Simulation summary

Crystal; Symmetry; Case; Functional; Remark; Result; observed
BaFe2ZrO6; P4/mmm; -; DFT (PBE); -; "density of states within about 0.2 eV of the Fermi energy 0.522 states/eV per atom; spin polarization P close to the Fermi level -62.12 %; largest local spin magnetic moment μ_spin 2.182 μB"; -
TaCdSe2; P-6m2; -; PW91; -; "density of states within about 0.2 eV of the Fermi energy 0.601 states/eV per atom; average electron speed at the Fermi level 4.127 10⁵ m/s"; -
CoPt2Ni; Pmmm; -; DFT (PBE); -; "density of states within about 0.2 eV of the Fermi energy 1.151 states/eV per atom; average electron speed at the Fermi level 3.106 10⁵ m/s; spin polarization P close to the Fermi level -59.81 %; largest local spin magnetic moment μ_spin 2.055 μB"; -
IrSn2; Fm-3m; at a pressure of 4 GPa; SCAN; -; "density of states within about 0.2 eV of the Fermi energy 0.356 states/eV per atom; average electron speed at the Fermi level 8.739 10⁵ m/s"; -
TiWN; Cmmm; -; r2SCAN meta-GGA; -; density of states within about 0.2 eV of the Fermi energy 0.604 states/eV per atom; -
W4MoN5; P-6m2; -; WC; -; density of states within about 0.2 eV of the Fermi energy 0.536 states/eV per atom; -
In2NAs; P3m1; -; DFT-LDA; -; density of states within about 0.2 eV of the Fermi energy 0.200 states/eV per atom; -
WTeO3Se3; Cmm2; at a pressure of 1 GPa; DFT (PBE); -; density of states within about 0.2 eV of the Fermi energy 0.611 states/eV per atom; -
rock-salt HfN; Fm-3m; -; AM05; -; "density of states within about 0.2 eV of the Fermi energy 0.297 states/eV per atom; average electron speed at the Fermi level 11.10 10⁵ m/s; VRH shear modulus G 169.4 GPa; VRH-averaged elastic modulus E 426.2 GPa; elastic stiffness c11 654.0 GPa; elastic stiffness c12 113.6 GPa"; shear modulus = 174 GPa (rock salt), Young's modulus = 464 GPa (NaCl type), C11 = 679 GPa (rock salt), C12 = 119 GPa (rock salt)
metallic silver; -; uniaxially strained by -3% along [110]; DFT (PBEsol); -; "density of states within about 0.2 eV of the Fermi energy 0.261 states/eV per atom; average electron speed at the Fermi level 14.19 10⁵ m/s; applied uniaxial stress (σ > 0 for tension) -4.116 GPa"; -
FePt2; P-3m1; cell parameters taken from FeCo2; rVV10; -; "density of states within about 0.2 eV of the Fermi energy 1.071 states/eV per atom; average electron speed at the Fermi level 4.433 10⁵ m/s; spin polarization P close to the Fermi level 7.13 %; largest local spin magnetic moment μ_spin 2.191 μB"; -
TaNbCN; Pm; -; DFT (PBEsol); -; density of states within about 0.2 eV of the Fermi energy 0.592 states/eV per atom; -
Li3Ge; Fm-3m; -; DFT (PBE); -; "density of states within about 0.2 eV of the Fermi energy 0.333 states/eV per atom; average electron speed at the Fermi level 7.612 10⁵ m/s; VRH shear modulus G 22.95 GPa; VRH-averaged elastic modulus E 54.99 GPa; elastic stiffness c11 42.85 GPa; elastic stiffness c12 24.09 GPa"; -
ordered Au2Ge1.5Si1.5; P-6m2; -; DFT (PBEsol); -; density of states within about 0.2 eV of the Fermi energy 0.410 states/eV per atom; -
CoCu3; Cmme; -; vdW-DF; -; "density of states within about 0.2 eV of the Fermi energy 0.640 states/eV per atom; spin polarization P close to the Fermi level -51.39 %; largest local spin magnetic moment μ_spin 1.724 μB"; -
Ag5CuBi2; Pmm2; -; PW91; -; density of states within about 0.2 eV of the Fermi energy 0.387 states/eV per atom; -
ordered Sn0.25Si0.25Ge0.5; P3m1; uniaxially strained by +1.5% along [11-20]; DFT (PBE); -; density of states within about 0.2 eV of the Fermi energy 0.046 states/eV per atom; -
EuTa2O6; P4/mmm; (001) in-plane biaxial strain of -2.4%, no out-of-plane cell relaxation; DFT (PBE); -; "density of states within about 0.2 eV of the Fermi energy 0.412 states/eV per atom; spin polarization P close to the Fermi level 81.87 %; largest local spin magnetic moment μ_spin 6.478 μB; ΔE vs. the undeformed cell 26.34 meV atom⁻¹; mean biaxial stress (tension positive) -12.80 GPa"; -
LuGaGe; Imma; -; DFT (PBE); -; density of states within about 0.2 eV of the Fermi energy 0.400 states/eV per atom; -
SnGe9; Imm2; -; DFT (PBE); doubtful; density of states within about 0.2 eV of the Fermi energy 0.039 states/eV per atom; -
ordered W0.25Mo0.75; Pmma; -; TPSS; -; density of states within about 0.2 eV of the Fermi energy 0.564 states/eV per atom; -
Al3Fe; Pm-3m; ε_biax = -1.2% in the (110) plane; DFT (PBE); doubtful; "density of states within about 0.2 eV of the Fermi energy 0.732 states/eV per atom; average electron speed at the Fermi level 3.683 10⁵ m/s; ΔE vs. the undeformed cell 3.165 meV atom⁻¹; mean biaxial stress (tension positive) -3.144 GPa"; -
Ge2BiGaS5; P3m1; -; revTPSS; -; density of states within about 0.2 eV of the Fermi energy 0.212 states/eV per atom; -
Ni; Fm-3m; -; r2SCAN+rVV10; -; "density of states within about 0.2 eV of the Fermi energy 1.260 states/eV per atom; average electron speed at the Fermi level 3.468 10⁵ m/s; spin polarization P close to the Fermi level -77.38 %; VRH shear modulus G 109.5 GPa; VRH-averaged elastic modulus E 282.8 GPa; elastic stiffness c11 318.2 GPa"; shear modulus = 79 GPa (fcc, commercial purity), Young's modulus = 215 GPa (99% Ni), C11 = 247 GPa (cubic, single crystal, 298 K)